Calculated properties

## Mg2Hg4TeSSe4 [C2/m]
PET-MAD-S 1.6 (machine-learned potential) results
volume: 23 Å³/atom

## C3FN [P21/m]
rVV10 results
volume: 15 Å³/atom

## MgCd2Zn2S5 [Imm2]
r²SCAN results
hole mass (harmonic mean over directions): 0.543 m_e

## CsNa2InCl6 [R3]
PBEsol results
bulk modulus: 15 GPa

## BaCrF6 [R-3m]
LDA results
density of states within about 0.2 eV of the Fermi level: 0.922 states/eV per atom
spin polarisation near the Fermi level: 100 %
largest spin moment on one atom: 1.857 μB

## Cr2Fe [P-3m1], at 2.5 GPa
PBEsol+DMFT results
largest lasting moment of a d shell in the paramagnet: 1.454 μB
largest instantaneous moment of a d shell: 2.232 μB

## RbZnAs [P63/mmc]
PBEsol results
shear modulus (Hill average): 23.88 GPa
Young's modulus (Hill average): 58.31 GPa
elastic constant C11: 98.39 GPa
elastic constant C12: 29.49 GPa
elastic constant C13: 9.50 GPa

## MoAs2 [C2/m]
vdW-DF2 results
density of states within about 0.2 eV of the Fermi level: 0.384 states/eV per atom